Simulation summary

Formula  Space group  System  Functional  Remark  Ideal shear strength (estimated at the r2SCAN peak strain) [GPa]
AlN (aluminum nitride)  P6$_3$mc  wurtzite phase, sheared on the (0001) plane in the [1$\bar{1}$00] direction at a fixed pressure of −2 GPa, remaining stresses relaxed, stress and strain measured from the hydrostatically loaded crystal  HSE06 on r2SCAN geometries  not checked against measurements  21.9